formula; space group; case; method; remark; result
[Y(C₂H₇O₇P₂)(H₂O)₆]²⁺ + H₂O ⇌ [Y(C₂H₆O₇P₂)(H₂O)₇]⁺ + H⁺ (aq); -; ligand, in any protonation state: 1-hydroxyethane-1,1-diphosphonate; LC-ωPBE-D3(BJ)/SMD//B3LYP-D4 with no outer waters and a literature proton hydration energy; "the same calculation in ωB97M-V/SMD missed its lab check; the method's mean absolute error on like measurements is 4.1 log units"; acid dissociation constant (pKa) at 25 °C 0.4
hafnon (hafnium orthosilicate); -; defect pair of a fluorine dopant on an oxygen site and a titanium dopant on a hafnium site, charge -1, Cs symmetry, atom: the defect's F, with 1 Si and 1 Hf as neighbours; DFT-r2SCAN; -; valence angle ∠(Si–F–Hf) 169 deg
amorphous In-Zn oxide (In:Zn = 2:1); -; "O atom (bonded to 3 In and 1 Zn; 3.19 Å from the defect) at an O vacancy (charge +2; the missing O was bonded to 2 In and 2 Zn; nearest metals Zn at 2.0 Å, In at 2.2 Å, Zn at 2.3 Å, In at 2.4 Å and In at 3.6 Å)"; DFT-r2SCAN; "not checked against measurements; a learned potential made the glass; includes a lasting rearrangement of the glass; without the cell's charged background, about 0.2 eV higher per unit of positive charge; with the core hole its sign may differ"; "initial-state ΔBE(O 1s) vs. the O mean in the defect-free film 0.17 eV; initial-state O 1s core-level binding energy shift relative to the same atom in the defect-free structure 0.17 eV"
monoclinic HfO₂(001) after amination, bearing bridging NH₂ at 3.8 nm⁻² and bridging OH at 3.8 nm⁻²; -; gain peak (mostly the antisymmetric deformation of CH3 bonded to Si) in the infrared difference spectrum (after less before, reacting groups only, field normal to the surface, 20 cm-1 line width) of the step N-H* + SiMe3(NMe2) → N-SiMe3* + HNMe2, 1.1 nm² cell; r²SCAN+rVV10; "not checked against measurements; the product may have lower forms"; ΔI_IR gained per cell (equal-height single line) 5.3 km/mol
Ga-Zn-O in the amorphous phase (Ga:Zn at. ratio 5:1); -; Ga atom (bonded to 4 O at 1.81 to 1.90 Å) (the lower in coupling of 2 such), defect-free, quenched sample 7; LAK on r²SCAN geometries; "such values missed their lab check; a learned potential made the glass"; C_Q (e²qQ/h) of ⁷¹Ga -17.0 MHz
(101) surface of α-cristobalite SiO₂ with 4.9 Q³ silanols per nm²; -; "reaction Y-O-H* + Ti(OMe)4 → Y-O-Ti(OMe)3* + MeOH (next cycle's ligand exchange; following O-H* + YCp3 → O-Y(C5H5)2* + CpH and then O-Y(C5H5)2* + H2O → O-Y(C5H5)(OH)* + CpH and then O-Y(C5H5)(OH)* + H2O → O-Y(OH)2* + CpH; the grafted Y is bonded to three O and one OH of the surface), 1.63 nm² cell"; rev-vdW-DF2//r²SCAN+rVV10; "r2SCAN+rVV10 missed its lab check on barriers; a surface group had already gained or lost an atom, unlike in the equation; the reference surface relaxed to a lower form; the starting fragment isn't quite the equation's"; "energy barrier relative to the adsorbed reactants 0.81 eV; TS energy relative to isolated reactants -1.30 eV; E(TS) − E(adsorbed products) 0.16 eV; overall activation energy (maximum energy increase from any state to any later state, including desorption) 1.15 eV"
subsurface interstitial N under the Si-terminated ZrSi2(021) surface; -; axes c < a < b, the most weakly bound atom of an adsorbed layer of 9.8 N atoms/nm² (6 per cell), with the others left on the surface, most stable site up to 2.58 Å deep; rev-vdW-DF2; "this method missed its lab check on pure metals; the layer reconstructs the surface, and other reconstructions may be lower; metastable, as a structure with one of the layer's atoms under the surface lies lower"; energy relative to the N adatom 0.10 eV
reactant complex (RC) of the protolysis SiF₄(g) + (CH₃)₃CNH₂(g) → SiF₃NHC(CH₃)₃(g) + HF(g); -; singlet; r²SCAN-D4//ωB97X-D3(BJ); not checked against measurements; enthalpy minus the summed enthalpies of the isolated reactants, all at 298 K -44.1 kJ mol⁻¹
β-Si3N4; P63/m; Tc on Si's site, net spin 2 μB at charge -3 and 3 μB at charge -4, in a metastable form at charge -3; DFT-HSE06; "one charge is never the lowest (negative U); an unsure charge correction"; "total mass-weighted distortion ΔQ (-3/-4) 4.48 amu^½ Å; max. atomic displacement, -3/-4 0.71 angstrom"
fully OH-capped 4H-SiC(0001) surface, one OH per topmost Si; -; ordered monolayer of the aminosilane C15H36N2Si (O-H* + R-SiMe2(NMe2) → O-SiMe2R* + HNMe2, R = 11-aminoundecyl), 2.44 molecules per nm², 1 per cell; optB88-vdW on rev-vdW-DF2 geometries; "not checked against measurements; on the hexagonally stacked one of this polytype's two terraces"; SAM formation energy per molecule vs the unfunctionalized surface and gas-phase precursor (negative if exothermic) -1.38 eV
a shorted capacitor of tetragonal (P4mm) PbZr0.5Ti0.5O3 (001) between Pt(001) electrodes; -; 16 cation planes thick, ending in (Zr,Ti)O2 below and PbO above, ordered alloy, fcc Pt strained to fit the film, abrupt single-domain model; TASK on r²SCAN+rVV10 geometries; not checked against measurements; ferroelectric modulation of the two-interface mean electron barrier (P↑ minus P↓) -0.15 eV
a-InGaZnO₄ (low density, 4.75 g/cc); -; "In atom (neighbours O at 2.06, 2.07, 2.13, 2.25, 2.28 and 2.31 Å; nearest metal Ga at 3.01 Å; 6.8 Å from the defect) at an O vacancy holding one H (charge 0; as H on metal; the missing O was bonded to 3 In; nearest metals In at 2.2 Å, In at 2.3 Å, In at 2.4 Å, Zn at 3.2 Å and In at 3.7 Å)"; LAK on r²SCAN geometries; "a learned potential made the glass; it may ionize in a larger cell; this form is never the stable one in HSE06"; "l = 0 component of the spin population in the atom's PAW augmentation sphere 0.003 electrons; spin-up minus spin-down p occupancy of the atom's PAW sphere 0.000 electrons; n_d↑ − n_d↓ in the atom's PAW sphere 0.000 electrons"
Os; P63/mmc; dissolved Ti; DFT-r2SCAN; this method missed its lab check on differences between solutes; equilibrium activation enthalpy of vacancy-assisted diffusion, with its most stable site as the zero of energy 6.38 eV
rutile titania; #136; defect pair of a gallium dopant on a titanium site and an oxygen-site vacancy, charge +2, spin 1/2, about C1 symmetry, nucleus: Ga with 5 O at 1.84 to 2.02 Å, part of the defect, 2.02 Å from the atom with the most spin; DFT-HSE06; the isotropic part lacks core polarization; "isotropic hf interaction constant a of ⁶⁹Ga -59.6 MHz; b(⁶⁹Ga) (axial hf term, A∥ = a + 2b) -1.76 MHz"
MgZn₃Se₄; #215; fluorine dopant on a selenium site, an ordered alloy, in the growth that favours it most, with chemical potentials relative to the elements of -5.14 eV for F and -1.7 eV for Se; r²SCAN with HSE06 band edges; not checked against measurements; "formation energy (charge +1, Fermi level at VBM) 0.28 eV; formation energy (charge -1, Fermi level at VBM) 4.71 eV; defect formation energy at mid-gap 1.60 eV"
In-Zn-O in the amorphous phase (In:Zn at. ratio 1:5); -; "O atom (bonded to 4 Zn; 3.10 Å from the defect) at an O vacancy (charge 0; the missing O was bonded to 4 Zn; nearest metals Zn at 1.6 Å, Zn at 1.7 Å, Zn at 1.8 Å, Zn at 2.5 Å and In at 3.0 Å)"; HSE06 on r²SCAN geometries; "such values missed their lab check; a learned potential made the glass; it may ionize in a larger cell"; ¹⁷O NMR quadrupolar coupling parameter C_Q 3.72 MHz